Computed values

gas-phase dissociation Re(O)Me → ReO + CH3 | PBE0-D3(BJ)//ωB97X-D3(BJ) (remark: not checked against measurements; a ground state's spin is unsure; lacks the spin-orbit correction) | BDE(0 K) 3.23 eV
SiO2(101) surface (α-cristobalite) bearing 4.9 OH/nm² as single silanols, reaction O-WF5* + SiH4 → O-WHF4* + SiH3F (ligand swap with a co-reactant; following O-H* + WF6 → O-WF5* + HF; the grafted W is bonded to one O of the surface), lateral cell area of 1.63 nm² | rev-vdW-DF2//r2SCAN+rVV10 (remark: not checked against measurements) | ΔE_ads before reaction (negative if bound) -0.24 eV | energy of the separated products relative to the separated reactants 0.44 eV | energy of the separated products relative to the separated reactants, at the best site found 0.48 eV | reaction energy to the adsorbed product state, referenced to the separated reactants, before desorption 0.29 eV | desorption energy of the gaseous product 0.15 eV